Calculated properties

1. cubic diindium trioxide, aluminum substituting for indium next to aluminum substituting for indium, charge +1, spin 1/2, on the In site with 6 O at a mean 2.18 Å and the In site with 6 O at a mean 2.19 Å, about C1 symmetry, nucleus: In with 6 O at 2.17 to 2.22 Å, 3.88 Å from the atom with the most spin: DD-PBE0 on HSE06 geometries ¹¹⁵In nuclear quadrupole coupling constant 176 MHz, ∫(ρ↑ − ρ↓) dV over the atom's Voronoi cell 0.001 electrons
2. additional F atom in a-Ir45Ta55, single-cell value, strongest binding site, Ta neighbor distances 2.13/2.22/2.22 Å, w/o ZPE: DFT (r2SCAN) (remark: not checked against measurements; a site's energy may be too low, if the glass itself settled; a most stable site has a host atom moved to another place, and a lower one may have been missed; a learned potential made the glass) ΔE_sol per atom from F2(g) at the lowest-energy site -2.73 eV
3. F on O's site in amorphous In-Ga-Zn oxide (In:Ga:Zn = 2:3:1), at an O site originally bonded to Ga at 1.85 Å, Ga at 2.02 Å, In at 2.09 Å: DFT (r2SCAN) (remark: a learned potential made the glass; not checked against measurements; one site in one model) Fermi level, counted upwards from the conduction band minimum, at which the ion takes two electrons and parts into a neutral O vacancy and a distant ion (charge +1) 0.68 eV
4. divanadium nitride in P-31m, tantalum interstitial: optB86b-vdW on r2SCAN geometries (remark: not checked against measurements; it pushes an atom of V off its site) Ta defect formation energy (reference: elemental bulk Ta) 5.36 eV
5. monoclinic hafnium(IV) oxide, vacancy on the oxygen sublattice next to a hydrogen interstitial, 3-fold Hf-coordinated O site, mean distance 2.08 Å, total magnetic moment 1 μB for q = +2 and 0 μB for q = +1, metastable configuration for q = +2: HISS (remark: one charge is never the lowest (negative U); the pair isn't bound at some charges; such values missed their lab check) emission linewidth at 0 K for electron capture by the +2 charge state 0.55 eV
6. clean (010) surface of β-Ga2O3, Cl atom (bonded to Ga of the surface; accepting an H bond from O) of reacted HCl (split into Cl (on Ga) and H (on O)), θ = 0.73 nm⁻²: r2SCAN+rVV10 (remark: the surface is metastable, as it has a lower form; other products may be lower) adsorbate–substrate bond distance d(Cl–Ga) 2.14 Å, accepted H-bond length (H···acceptor, O donor) 2.19 Å, Δz above the uppermost heavy atom of the adsorbate-free surface 1.5 Å
7. phosphorus-doped SnO2 (P42/mnm) with [P_Sn] = 5.7×10²⁰ cm⁻³ (2.08% of that sublattice), periodic charge-neutral doping, pristine r2SCAN lattice constants, SOC not included: TASK on r2SCAN geometries (remark: not checked against measurements) M_rms·V_cell for dopant scattering of electrons (q = 0.57 Å⁻¹, states 1.07 eV from Ec) 38 eV Å³
8. chlorinated α-Al2O3(0001), with 5.1 terminal Cl and 5.1 bridging OH per nm², surface O atom (bonded to 3 Al, and to Zn of the adsorbate; 2.7 Å below the adsorbate-free surface's top heavy atom; one of 2 alike) beside the adsorbed product of the step O-H* + ZnEt2 → O-ZnEt* + C2H6, coverage 0.73 per nm²: r2SCAN ΔSCF on r2SCAN+rVV10 geometries (remark: its lab check passed, but had no case like this; the product may have lower forms) O 1s core ionization energy (relative to the vacuum level of the surface with no adsorbate, calibrated using one experimental peak) 538.08 eV, XPS chemical shift of O 1s from the substrate component -0.04 eV, initial-state contribution to the substrate-referenced oxygen 1s binding-energy shift 0.22 eV, final-state (screening) contribution to the O 1s binding energy shift from the substrate line -0.26 eV